According to LDA, CdO (cadmium(II) oxide) [Fm-3m, No. 225] has a density of states N(E) averaged over approximately E_F ± 0.4 eV of 0.299 states/eV per atom.

At the PET-MAD-S 1.6 (machine-learned potential) level, Hf2ScN [P63/mmc] (+1.5% biaxial strain in the (10-10) plane) shows an elastic strain energy of 6.444 meV/atom and a mean in-plane stress σ_∥ (positive = tensile) of 3.792 GPa.

According to r2SCAN+rVV10, MoMnCo6 [P-6m2, No. 187] (remark: doubtful) has a density of states N(E) averaged over approximately E_F ± 0.2 eV of 0.964 states/eV per atom, a spin polarisation near the Fermi level of -21.42 % and a maximum local spin moment of 3.378 μB.

According to PET-OMat-S (machine-learned potential), NbNi2Al [P4/mmm, No. 123] (on the lattice of NbPd2Al) has a VRH shear modulus G of 50.05 GPa, a polycrystalline Young's modulus (Hill) of 125.1 GPa, a second-order elastic constant C11 of 154.4 GPa, a second-order elastic constant C12 of 60.05 GPa, a second-order elastic constant C13 of 55.92 GPa and a second-order elastic constant C33 of 108.6 GPa.